Calculated properties

With r2SCAN+rVV10, we obtain for the HfTe$_{3}$(001)/CaTe(100) interface a smallest cross-interface atomic separation of 3.61 angstrom and an interface dipole potential step ΔV of 0.16 eV.

Calculations on the Si(111)/Ag$_{3}$PSe$_{4}$(010) interface with r2SCAN+rVV10 yield a smallest cross-interface atomic separation of 2.28 angstrom.

With r2SCAN+rVV10, we obtain for the Cu$_{2}$SnTe$_{3}$(010)/Lu$_{2}$O$_{3}$(110) interface a smallest cross-interface atomic separation of 1.95 angstrom and an interface dipole potential step ΔV of 0.92 eV.

With r2SCAN+rVV10, we obtain for the La$_{2}$BiO$_{2}$(103)/TbPO$_{4}$(110) interface a smallest cross-interface atomic separation of 2.23 angstrom and an interface dipole potential step ΔV of -0.73 eV.

With r2SCAN+rVV10, we obtain for the Hf(10-10)/Ca$_{4}$As$_{2}$O(001) interface a smallest cross-interface atomic separation of 3.06 angstrom and an interface dipole potential step ΔV of 1.85 eV.

With r2SCAN+rVV10, we obtain for Fd-3m Bi2Ir2O7(111) on R-3m YOF(0001) a smallest cross-interface atomic separation of 2.13 angstrom and an interface dipole potential step ΔV of 0.05 eV.

With r2SCAN+rVV10, we obtain for the Ni$_{3}$Sn$_{4}$(20-1)/HfSiO$_{4}$(100) interface a smallest cross-interface atomic separation of 1.99 angstrom and an interface dipole potential step ΔV of -0.05 eV.

With r2SCAN+rVV10, we obtain for the Ti$_{2}$AlN(0001)/La$_{2}$SiO$_{5}$(010) interface a smallest cross-interface atomic separation of 2.03 angstrom and an interface dipole potential step ΔV of 2.58 eV.